Formula  Case  Functional  Remark  Result
vapor-phase ligand metathesis of WHCl5 with BH3 giving WH2Cl4 and BH2Cl  -  ωB97X-D3(BJ) (ωB97X-V for some structures)  -  transition-state entropy at 298 K and 1 bar (relative to the separated reactants, singlet path, step 2 of 2) -150.9 J/(mol K); zero-point contribution to the transition-state enthalpy (relative to the separated reactants, singlet path, step 2 of 2) 9.3 kJ/mol
gas-phase reaction Ru(C2H5)Cp(CO)2 + Si(OH)(OSiH3)3 → Ru(C2H5)(OH)(CO)2 + Si(OSiH3)3(cyclo[CHCHCHCHCH])  second reactant: a molecular model of a lone silanol; surface modeled: silica  ωB97X-D3(BJ)  another of the model's groups binds in the highest saddle, which may lie too low  transition-state entropy at 298 K and 1 bar (relative to the separated reactants, singlet path, step 1 of 2) -234.9 J/(mol K); zero-point contribution to the transition-state enthalpy (relative to the separated reactants, singlet path, step 1 of 2) 4.3 kJ/mol